Computed values

| crystal | space group | system | method | remark | result | observed |
|---|---|---|---|---|---|---|
| Ir<sub>4</sub>Cu<sub>3</sub> | R3, No. 146 | under 10 GPa | r²SCAN | - | lowest q = 0 optical phonon frequency ν<sub>opt</sub> (minus sign if imaginary) 107.0 1/cm | - |
| AgRh<sub>4</sub>Ti<sub>5</sub> | P4/mmm, No. 123 | - | r2SCAN+rVV10 | - | atomic volume 15 Å^3/atom | - |
| Sb<sub>3</sub>S<sub>2</sub> | I4/mmm, No. 139 | - | r2SCAN+rVV10 | - | formation enthalpy 0.1 eV atom⁻¹ | - |
| TiV<sub>2</sub>MoO<sub>6</sub> | R3, No. 146 | - | revTPSS | doubtful | magnetization M 0.2 μB/atom | - |
| ZrAuZn2 | F-43m | - | PET-OMAD-S (machine-learned potential) | - | modulus of rigidity (Hill average) 23.71 GPa; VRH Young's modulus 66.94 GPa; C11 139.8 GPa; C12 119.2 GPa; C44 41.11 GPa; Hill-averaged Poisson ratio 0.411 | - |
| CsRbK<sub>4</sub>Te<sub>2</sub>H<sub>2</sub> | I4/mmm, No. 139 | - | r2SCAN+D3(BJ)-ATM | without LO-TO splitting | highest-frequency Γ mode without LO–TO splitting 908 1/cm | - |
| Ta<sub>2</sub>Ti<sub>2</sub>GeSi | P4mm, No. 99 | shear strain of +1.5% between the [110] and [001] directions | PET-OMAD-S (machine-learned potential) | - | lowest q = 0 optical phonon frequency ν<sub>opt</sub> (minus sign if imaginary) 73.15 1/cm | - |
| KN3 | P4/mmm | - | HSE | - | length of lattice vector a 3.617 angstrom; lattice parameter c 5.461 angstrom; density 1.886 g/cm^3; average distance from each atom to its closest neighbor 1.629 angstrom | KN3 (I4/mcm): density = 2.04 g/cm³ (293 K) |
| InAl<sub>4</sub>P<sub>3</sub>As<sub>2</sub> | R3m, No. 160 | under 4.5 GPa | HSE | - | calculated E<sub>g</sub> (direct) 2.756 eV | - |
| CsK<sub>2</sub>LaI<sub>6</sub> | R3, No. 146 | - | GGA-PBEsol | - | modulus of rigidity (Hill average) 2.29 GPa; VRH Young's modulus 6.25 GPa; C11 11.69 GPa; C12 8.18 GPa; C13 5.88 GPa; C33 8.96 GPa | - |
| PtNi<sub>3</sub>O<sub>6</sub> | R3, No. 146 | biaxially strained by +2% in the (0001) plane | LDA+U | - | highest spin moment of any atom 1.639 μB | - |
| VSe<sub>2</sub> | R3m, No. 160 | - | r2SCAN+D3(BJ) | without LO-TO splitting | highest-frequency Γ mode without LO–TO splitting 356 1/cm | - |